When CsNdCdTe3 in Cmcm (temperature: 300, mass of: Cd, mass: 65.4) is calculated with Boltzmann equation in r²SCAN+rVV10, with Cd's mass set to 65.4, the wave-like tunneling fraction of the lattice thermal conductivity at 300 K from the Boltzmann transport equation in r2SCAN with the mass of one element altered is 8.26 %, the Γ_4ph/Γ_total of heat-carrying phonons at 300 K (r2SCAN, BTE, mass of one element changed) is 13.0 %, the phonon mean free path at 50% cumulative lattice thermal conductivity at 300 K (BTE, r2SCAN, one element's mass changed) is 12.7 nm, the κ_L along a at 300 K (BTE, r2SCAN, one element's mass modified) is 1.51 W m-1 K-1, the κ_l,b (300 K, BTE, r2SCAN, mass substitution on one element) is 0.39 W m-1 K-1 and the r²SCAN Boltzmann transport lattice thermal conductivity κ_lat along c at 300 K with an artificial mass for one element is 0.91 W m-1 K-1. We ran GGA-PBEsol on Al4SnSb2Te in I-42m (temperature: 300) and found that its κ_lat,c (300 K, BTE, PBEsol) is 18.26 W m-1 K-1. We ran r²SCAN on the (10-12) surface of Zr2TlC in P63/mmc and found that its workfunction is 3.21 eV. When Ni3PdSi4 in P21/m is calculated with r²SCAN, the volume is 12.7 Å3/atom.